First-principles data

| compound | case | method | remark | result |
|---|---|---|---|---|
| bare Ru(0001) | reaction Ru(EtCp)2 → C14H17Ru* + H* (by C-H scission; Ru(EtCp)2 = bis(ethylcyclopentadienyl)ruthenium) at a full inhibitor layer of iodoethane (bound by EtI → C2H4* + I* + ½ H2; 2.5 per nm²), less one molecule per cell,, 1.57 nm² cell, gas at 10 Pa | transition-state theory on r2SCAN+rVV10 | not checked against measurements; with estimated vibrations | Arrhenius activation energy of the reaction from the adsorbed state (250 °C) 0.22 eV; log10 of the prefactor of the reaction from the adsorbed state in s⁻¹ (250 °C) 13.1; log10 of the rate constant of the reaction from the adsorbed state in s⁻¹ (250 °C) 11.0; log10 of the reverse rate constant in s⁻¹ (250 °C) 5.8; log10 of the reaction probability per collision (250 °C) 0.0 |
| NH₂/NH-terminated amorphous Si₃N₄ (4.3 NH₂/nm², 4.3 NH/nm²) | reaction [C6H4S]H* + RuO4 → [C6H4S]ORuO2(OH)* at a full inhibitor layer of benzenethiol (bound by PhSH + NH2* → C6H5S* + NH3; 3.4 per nm²), less one molecule per cell,, 1.16 nm² periodic slab, gas held at 10 Pa | transition-state theory on rev-vdW-DF2//r2SCAN+rVV10 | not checked against measurements; from a constrained structure, not a true saddle; its edge-sharing tetrahedra may be unusually reactive; one patch of a glass that a learned potential made; the slab has a lower form; the true top may be higher; with estimated vibrations | Arrhenius activation energy of the reaction from the adsorbed state (250 °C) 0.73 eV; log10 of the rate constant of the reaction from the adsorbed state in s⁻¹ (250 °C) 4.3; log10 of the reverse rate constant in s⁻¹ (250 °C) -2.0; log10 of the reaction probability per collision (250 °C) -8.3 |